Simulation summary

We ran binary-encounter-Bethe (BEB) theory on Hartree-Fock orbitals with an ωB97M-V threshold on gaseous Nb(OH)3 (name: trihydroxoniobium) (remark: not checked against measurements; Hartree-Fock's electronic state may differ from DFT's; a ground state's spin is unsure) and found that its total electron-impact ionization cross section at 50 eV is 9.83 Å², its total electron-impact ionization cross section at 70 eV is 10.6 Å², its total electron-impact ionization cross section at 100 eV is 10.5 Å², its total electron-impact ionization cross section at 200 eV is 8.76 Å², its total electron-impact ionization cross section at 500 eV is 5.36 Å² and its total electron-impact ionization cross section at 1000 eV is 3.30 Å².